With GGA-PBEsol, we obtain for a disodium peroxide(110) slab (space group Cmce) (8.6 Å thick film) an electron affinity (EA) of 1.25 eV.
With BLYP+D3, we obtain for a La2LiO3H(010) slab (space group Immm) (3.7 Å thick film) an electron affinity (EA) of 0.50 eV.
With r²SCAN, we obtain for a sheet of ZrI2 an electron affinity (EA) of 3.68 eV.
With r2SCAN+D3(BJ), we obtain for Bi substituting for Te in a sheet of MoSeTe (1 in 12) an electron affinity (EA) of 4.85 eV.